*NbBr5 + *SiCl3 → *NbBr4 + *SiBrCl3 on Si-terminated NbSi2(10-12) by rev-vdW-DF2 (remark: further bonds break past the saddle) -> d_TS(Nb-Br), breaking bond 3.30 Å, Br-Si separation at the saddle point for the nascent bond 2.74 Å, ν_imag of the transition state (magnitude, slab frozen) 123 1/cm, total net Bader charge of the adsorbed species in the TS geometry -1.31 e, zero-point energy correction to the forward activation energy 0.00 eV